## K2Zn2AsP [P-6m2]
r2SCAN+rVV10 results
electrons per atom (filled shells, K 3p): 6.0
band centre from the valence band top (filled shells, K 3p): -14.57 eV
electrons per atom (filled shells, Zn 3d): 10
band centre from the valence band top (filled shells, Zn 3d): -7.25 eV
electrons per atom (filled shells, As 4s): 1.8
band centre from the valence band top (filled shells, As 4s): -10.63 eV

## MnHf3Te8 [R-3m]
r2SCAN+rVV10 results
electrons per atom (filled shells, Mn 3d): 5.5
band centre from the Fermi level (filled shells, Mn 3d): -3.38 eV
electrons per atom (filled shells, Hf 5d): 2.8
electrons per atom (filled shells, Te 5s): 1.8
band centre from the Fermi level (filled shells, Te 5s): -10.97 eV
electrons per atom (filled shells, Te 5p): 4.4

## MnCrVO4 [Imma]
r2SCAN+U results
electrons per atom (filled shells, Mn 3d): 5.2
band centre from the valence band top (filled shells, Mn 3d): -3.10 eV
electrons per atom (filled shells, Cr 3d): 4.1
band centre from the valence band top (filled shells, Cr 3d): -3.05 eV
electrons per atom (filled shells, V 3d): 3.1
band centre from the valence band top (filled shells, V 3d): -2.43 eV

## Ra2ZrSe4 [I4/mmm]
r2SCAN+rVV10 results
electrons per atom (filled shells, Zr 4d): 2.8
electrons per atom (filled shells, Se 4p): 5.0
band centre from the valence band top (filled shells, Se 4p): -1.70 eV

## VPd6Ag3 [P2_1/m]
r2SCAN meta-GGA results
electrons per atom (filled shells, V 3d): 3.6
band centre from the Fermi level (filled shells, V 3d): -2.25 eV
electrons per atom (filled shells, Pd 4d): 9.4
band centre from the Fermi level (filled shells, Pd 4d): -2.65 eV
electrons per atom (filled shells, Ag 4d): 9.8
band centre from the Fermi level (filled shells, Ag 4d): -4.38 eV

## V4FeRu3 [Pmmm]
r2SCAN meta-GGA results
electrons per atom (filled shells, V 3d): 3.8
band centre from the Fermi level (filled shells, V 3d): -2.57 eV
electrons per atom (filled shells, Fe 3d): 6.7
band centre from the Fermi level (filled shells, Fe 3d): -2.82 eV
electrons per atom (filled shells, Ru 4d): 7.3
band centre from the Fermi level (filled shells, Ru 4d): -3.60 eV

## Co4ZnGa11 [P2/m]
r2SCAN meta-GGA results
electrons per atom (filled shells, Co 3d): 8.0
band centre from the Fermi level (filled shells, Co 3d): -2.17 eV
electrons per atom (filled shells, Zn 3d): 9.9
band centre from the Fermi level (filled shells, Zn 3d): -7.76 eV
electrons per atom (filled shells, Ga 4s): 1.1
band centre from the Fermi level (filled shells, Ga 4s): -6.63 eV

## FrVOF3 [Pbam]
r2SCAN+U results
electrons per atom (filled shells, V 3d): 2.9
band centre from the valence band top (filled shells, V 3d): -3.21 eV
electrons per atom (filled shells, O 2p): 4.6
band centre from the valence band top (filled shells, O 2p): -3.04 eV
electrons per atom (filled shells, F 2p): 5.7
band centre from the valence band top (filled shells, F 2p): -4.37 eV